| compound | system | functional | remark | dissociation energy at 0 K [eV] |
|---|---|---|---|---|
| gas-phase dissociation HfH3(SH)⁺ (rearranged) → HfH3 + SH⁺ | - | ωB97M-V//ωB97X-D3(BJ) | not checked against measurements | 5.81 |
| Mg(OAc)2⁻(g) → Mg(OAc)⁻(g) + OAc(g) | - | ωB97M-V//ωB97X-D3(BJ) | not checked against measurements; the ion is at best metastable | 4.42 |
| gas-phase dissociation Zr(NH2)3(NMe2)⁺ → Zr(NH2)2(NMe2)⁺ + NH2 | - | ωB97M-V//ωB97X-D3(BJ) | not checked against measurements | 2.66 |
| As⁻ + F dissociation channel of gas-phase AsF⁻ | - | ωB97M-V//ωB97X-D3(BJ) | not checked against measurements | 4.46 |
| the gas-phase dissociation ScI2(OH)⁺ (rearranged) → ScI(OH)⁺ + I | - | ωB97M-V//ωB97X-D3(BJ) | not checked against measurements | 1.25 |
| gas-phase dissociation AuMe(CO)⁺ → AuMe⁺ + CO | - | ωB97M-V//ωB97X-D3(BJ) | not checked against measurements | 1.49 |
| WO2⁻ + S dissociation channel of isolated WO2S⁻ | - | ωB97M-V//ωB97X-D3(BJ) | not checked against measurements | 5.88 |
| PO(OH)2⁺ → P(OH)2⁺ + O (gas phase) | - | ωB97M-V//ωB97X-D3(BJ) | not checked against measurements | 4.33 |
| gas-phase dissociation MgH(NMe2)⁻ → Mg(NMe2)⁻ + H | - | ωB97M-V//ωB97X-D3(BJ) | not checked against measurements | 2.00 |
| gas-phase dissociation VO(OiPr)2⁻ → VO(OiPr)⁻ + OiPr | - | ωB97M-V//ωB97X-D3(BJ) | not checked against measurements | 4.33 |
| H⁻ formation from gas-phase InHBr2⁻ by neutral loss of InBr2 | - | ωB97M-V//ωB97X-D3(BJ) | not checked against measurements | 3.82 |
| the gas-phase dissociation AlH(vinyl)⁺ → Al(vinyl) + H⁺ | - | ωB97M-V//ωB97X-D3(BJ) | not checked against measurements | 8.78 |
| gas-phase fragmentation [CoBr(CO)2]⁺ → [CoBr(CO)]⁺ + CO | - | ωB97M-V//ωB97X-D3(BJ) | not checked against measurements | 1.09 |
| O⁻ formation from gas-phase TeOCl⁻ by neutral loss of TeCl | - | ωB97M-V//ωB97X-D3(BJ) | not checked against measurements; a ground state's spin is unsure | 4.22 |
| F⁻ formation from gas-phase ZrHF2⁻ by neutral loss of ZrHF | - | ωB97M-V//ωB97X-D3(BJ) | not checked against measurements | 4.42 |
| the gas-phase dissociation AlCl3(NMe3)⁻ (in loosely held pieces) → AlCl2(NMe3) + Cl⁻ | - | ωB97M-V//ωB97X-D3(BJ) | not checked against measurements | 2.18 |
| the gas-phase dissociation BMe2(O2CH)⁺ → BMe(O2CH) + CH3⁺ | - | ωB97M-V//ωB97X-D3(BJ) | not checked against measurements | 3.37 |
| dissociation of gaseous YCl2⁺ into YCl and Cl⁺ | - | ωB97M-V//ωB97X-D3(BJ) | not checked against measurements | 11.29 |
| gas-phase cleavage of CoI(CO)3⁺ into CoI(CO)2 and CO with charge retention on CO | - | ωB97M-V//ωB97X-D3(BJ) | not checked against measurements; a ground state's spin is unsure | 6.79 |
| the gas-phase dissociation GeH2Br⁻ → GeHBr⁻ + H | - | ωB97M-V//ωB97X-D3(BJ) | not checked against measurements | 2.93 |
| I⁻ formation from gas-phase VI4⁻ by neutral loss of VI3 | - | ωB97M-V//ωB97X-D3(BJ) | not checked against measurements; unsure, as CCSD(T) disagrees | 2.96 |
| gas-phase dissociation Hf(NH2)(NMe2)2⁺ → Hf(NMe2)2 + NH2⁺ | - | ωB97M-V//ωB97X-D3(BJ) | not checked against measurements | 9.91 |
| gas-phase dissociation Ta(NtBu)(NH2)⁻ → Ta(NH2)⁻ + NtBu | - | ωB97M-V//ωB97X-D3(BJ) | not checked against measurements | 6.38 |
| CF3CFCH2OH⁺ (rearranged) + F dissociation channel of gas-phase C2F5CH2OH⁺ | parent molecule: 2,2,3,3,3-pentafluoro-1-propanol | ωB97M-V//ωB97X-D3(BJ) | not checked against measurements | 2.47 |